Calculated properties

N DB with two Si back bonds and one Ga back bond near the Si3N4/GaN interfaces on the polar faces, 1.1 Å into the amorphous Si3N4 from interface 1, the Ga face, (0001), of GaN against Si3N4, total charge 0, reaction: N• + H2 → N-H + H
functional: HISS
remark: one path at one site in one model; the released atom ends up bonded, not free; an end point may not be fully relaxed; more than one step, with one saddle converged; not checked against measurements
transition-state energy relative to the isolated neutral dangling bond and gas-phase H2: 2.02 eV